First-principles data

Compound; System; Functional; Remark; Result
silicon vacancy near the interface between SiO2 and Si0.75Ge0.25(110) strained to the Si lattice; 6.7 Å into Si0.75Ge0.25 from interface no. 1, site having 2 Ge and 2 Si atoms as bonding partners; HSE06 hybrid DFT; "one site in one model; this method missed its lab check"; 29Si isotropic hyperfine interaction at the main spin-bearing atom, charge state +1 -294.3 MHz
C vacancy with added 3 H near the interface of nitrided SiO2 on the polar faces of 4H-SiC; nitrided SiO2/4H-SiC interface 1 (Si face, (0001)), 3.8 Å into the 4H-SiC; HSE06 hybrid DFT; "one site in one model; this method missed its lab check"; 29Si isotropic hyperfine interaction at the main spin-bearing atom, charge state +2 -235.3 MHz
a Ge vacancy near the interface of SiO2 on Si0.5Ge0.5(001) strained to Si; 2.0 Å into the Si0.5Ge0.5 from interface 2, at a site bonded to 1 Ge + 3 Si; HSE06 hybrid DFT; "one site in one model; the defect moves or rebonds away from this site; this method missed its lab check"; 29Si isotropic hyperfine interaction at the main spin-bearing atom, charge state -1 -215.5 MHz
H_i near the interfaces of the ZrO2/SiO2/Si(001) stack; 0.7 Å into the amorphous SiO2 from interface 1, the upper (001) face of Si against SiO2, bonded to 2 Si at charge +1, bonded to 1 Zr at charge -1; HSE06 hybrid DFT; "one site in one model; its rebonding leaves an atom further out short of a bond; this method missed its lab check"; 29Si isotropic hyperfine interaction at the main spin-bearing atom, charge state 0 -309.6 MHz